Compound	Symmetry	System	Method	Ionization potential [eV]
SrTiF₆ (strontium hexafluorotitanate)	Fm3̄m	(001) surface plane, slab thickness = 12.8 Å	HISS	11.47
Ga₂NP	-	thin (110)-oriented layer, thickness ≈ 9 Å, indices referred to the ordered cell, Sb substituted for the outermost P	r2SCAN meta-GGA	5.43
In₂PAs(110) surface	Pca2₁	slab thickness = 10.3 Å	DFT (PBEsol)	4.67
Ba2Fe2OSe2F2	I4/mmm	(100) surface, 4.1 Å film	r2SCAN meta-GGA	4.21
RbNbCl₆(112̄0) surface	R3̄m	slab thickness = 14.4 Å	HSE12s	8.47
CdHg2Zn2Se5	Imm2	(100) surface, 8.3 Å film	r2SCAN meta-GGA	5.60
Mg2TaN3	C2/c	(110) surface, 14.9 Å film	BLYP	4.09
Sr6S5Se	C2/m	(010) surface, 19.1 Å film	r²SCAN+rVV10	4.23
In3Al2PAs4	Imm2	(100) surface, 6.2 Å film	N12-SX	5.34
Cs₂ScCoBr₆(101̄0) surface	P3̄m1	slab thickness = 6.6 Å	r2SCAN meta-GGA	3.39
BaZrO₃ (barium zirconate)	R3̄c	(101̄0) surface plane, slab thickness = 5.1 Å	HSE06 hybrid DFT	5.27
MgCu2SiSSe3	Cm	(010) surface, 11.9 Å film	DFT (PBEsol)	5.55